DFT results

- tetragonal barium ruthenium iridium arsenide (BaRuIrAs₂) (I4̄m2), (100)-oriented surface, d_slab = 8.2 Å: r2SCAN+SOC density of states within about 0.2 eV of the Fermi level 0.543 states/eV per atom
- rhombohedral Fe-Co-Ni compound Fe₃Co₂Ni₂ (R3m), (112̄0)-oriented surface, d_slab = 6.2 Å: r²SCAN density of states within about 0.2 eV of the Fermi level 0.743 states/eV per atom, spin polarisation near the Fermi level -60.83 %, largest spin moment on one atom 3.233 μB
- rhombohedral Ca-Ni-Cu compound Ca₂NiCu (R3m), (112̄0)-oriented surface, d_slab = 6.1 Å: r²SCAN density of states within about 0.2 eV of the Fermi level 0.700 states/eV per atom
- tetragonal manganese palladium phosphide (MnPdP) (P4/nmm), (100)-oriented surface, d_slab = 9.1 Å: LDA density of states within about 0.2 eV of the Fermi level 0.727 states/eV per atom, spin polarisation near the Fermi level -5.45 %, largest spin moment on one atom 3.160 μB
- trigonal Sc-Ir-Co compound Sc₃Ir₂Co (P3̄m1), (101̄0)-oriented surface, d_slab = 7.7 Å: HISS density of states within about 0.2 eV of the Fermi level 0.315 states/eV per atom, spin polarisation near the Fermi level 11.95 %, largest spin moment on one atom 1.763 μB
- tetragonal Hf-Ga-Al compound HfGaAl (P4/nmm), (100)-oriented surface, d_slab = 5.8 Å: HSE06 (remark: doubtful) density of states within about 0.2 eV of the Fermi level 0.555 states/eV per atom
- tetragonal ordered Mg₀.₅Zn₀.₅Sc (P4mm), (110)-oriented surface, d_slab = 6.6 Å: PBEsol density of states within about 0.2 eV of the Fermi level 1.165 states/eV per atom
- triclinic IrTe₂ (P1̄), (001)-oriented surface, d_slab = 8.5 Å: HSE06 density of states within about 0.2 eV of the Fermi level 0.556 states/eV per atom